DFT results

Task: estimate the r2SCAN+rVV10 result for monoclinic K6IBr3Cl2 in #12.
Answer: formation energy relative to the convex hull 14 meV atom⁻¹, atomisation energy per atom 3.19 eV per atom, theoretical density 2.68 g/cm^3 and formation energy per atom including spin-orbit coupling -2.017 eV per atom